r2SCAN meta-GGA run on RuAl (Pm-3m, no. 221), P on Al's site near Al on Ru's site (remark: not checked against measurements; may not be converged with the cell's size) finished: E_f − E_f(P_Ru) = -1.38 eV